{"formula": "Sr₂PdNiAs₄", "sg": "No. 6", "xc": "LAK", "density of states within about 0.4 eV of the Fermi energy [states/eV per atom]": 0.368}
{"formula": "Cs2CaCl2I2", "sg": "I4/mmm", "case": "Te substituting for I, 1 in 10", "xc": "PBEsol", "M_tot per cell [μ_B]": 1, "highest spin magnetic moment among all atomic sites [μ_B]": 0.622}
{"formula": "LiBaBi (100) surface", "sg": "No. 129", "case": "film thickness 14.9 Å", "xc": "HSE06", "calculated energy band gap [eV]": 1.1}
{"formula": "Zr₂NbIn", "sg": "No. 123", "xc": "optB86b-vdW", "density of states within about 0.2 eV of the Fermi energy [states/eV per atom]": 1.027, "average Fermi velocity [10⁵ m/s]": 3.401}
{"formula": "Sr₄Ca₄MgAg₃", "sg": "No. 1", "xc": "PBEsol", "density of states within about 0.4 eV of the Fermi energy [states/eV per atom]": 0.890}
{"formula": "Au₃InSb₂", "sg": "No. 139", "xc": "PBEsol", "density of states within about 0.2 eV of the Fermi energy [states/eV per atom]": 0.425}
{"formula": "CsRhSe₂ (11-20) surface", "sg": "No. 164", "case": "film thickness 9.7 Å", "xc": "HISS", "E_vac − E_VBM [eV]": 3.6}
{"formula": "CsKNa2Te2", "sg": "P-3m1", "case": "(11-20) surface, 10.7 Å film", "xc": "WC", "remark": "doubtful: it includes the strain energy of another functional's geometry", "E_surf [J m-2]": 0.3}